{"formula": "Bi4Ti3O12", "sg": "I-43d", "xc": "r2SCAN+U, harmonic", "lowest optical phonon frequency at Γ from r2SCAN+U (negative if imaginary) [cm^-1]": 52, "highest zone-centre mode frequency from r²SCAN+U, neglecting LO–TO splitting [cm^-1]": 825, "minimum phonon frequency over cell-doubling q-points calculated with r2SCAN+U (negative values indicate imaginary modes) [cm^-1]": 41, "lowest phonon frequency ω_min in r2SCAN+U (negative if imaginary, otherwise set to 0) [cm^-1]": 0, "maximum phonon frequency ω_max calculated with r²SCAN+U [cm^-1]": 831, "average phonon frequency (r2SCAN+U) [cm^-1]": 326}
{"formula": "(10-14) Y2CS surface", "sg": "P6_3/mmc", "xc": "r2SCAN", "surface energy [J m⁻²]": 1.35}
{"formula": "ordered Zr0.5Ti0.5NbO3N", "sg": "P-1", "xc": "r2SCAN", "ε∞ (r2SCAN)": 6.28}
{"formula": "NdTiTaO6", "sg": "Pna2_1", "xc": "r2SCANh, of the electrons alone, at long wavelengths", "birefringence δ": 0.122, "optical refractive index": 2.207}
{"formula": "Mg3VO4", "sg": "P2/c", "xc": "Boltzmann equation in r2SCAN+U", "remark": "without scattering by spins", "κL,max/κL,min at 300 K from the r²SCAN+U phonon BTE": 1.34, "κ_lat along the lowest-conductivity axis (T = 300 K, BTE, r²SCAN+U) [W m-1 K-1]": 19.62, "κl,avg at T = 300 K from r²SCAN+U [W m-1 K-1]": 23.2}
{"formula": "HgGa2SnP4", "sg": "I-42m", "case": "temperature: 300, grain: 50", "xc": "Boltzmann equation in PET-MAD, on a structure that the potential relaxed and DFT didn't", "off-diagonal fraction κOD/κL at 300 K (phonon Boltzmann transport, MLFF) [%]": 0.57, "relative weight of the four-phonon channel in the scattering of phonons that carry heat, from MLIP-based Boltzmann transport at 300 K [%]": 15.9, "phonon MFP at 50% of cumulative κL at 300 K from the Boltzmann transport equation with an MLIP [nm]": 115.5, "lattice thermal conductivity along the a axis at 300 K from the Boltzmann transport equation with a machine learning interatomic potential [W m-1 K-1]": 10.94, "lattice thermal conductivity κb at 300 K from BTE calculations with an ML potential [W m-1 K-1]": 10.94, "lattice thermal conductivity along [001] at 300 K obtained by solving the BTE with MLIP force constants [W m-1 K-1]": 8.21}
{"formula": "BaPt2Cu", "sg": "R-3m", "case": "(0001) surface", "xc": "r2SCAN", "E_vac − EF [eV]": 1.75}
{"formula": "Fe4Ni3Cu", "sg": "I4/mmm", "xc": "phonons alone in PBEsol, with the spins held in order, at 300 K", "phonon-limited electrical resistivity at 300 K [μΩ-cm]": 3.26, "mean free path of conduction electrons at 300 K limited by lattice vibrations alone [nm]": 43.5}
{"formula": "SrCuSF", "sg": "P4/nmm", "xc": "r2SCAN", "net magnetic moment μ [μ_B/atom]": 0.00}
{"formula": "CsRbPbSnBi2", "sg": "P212121", "xc": "r2SCAN", "E_form [eV per atom]": -0.36}
{"formula": "(001) perovskite NdGaO3 surface", "xc": "r2SCAN", "surface energy [J m⁻²]": 1.51}
{"formula": "(0001) Ca2Mg2Cu6Zn9 surface", "sg": "R-3m", "xc": "r2SCAN", "surface energy [J m⁻²]": 1.09}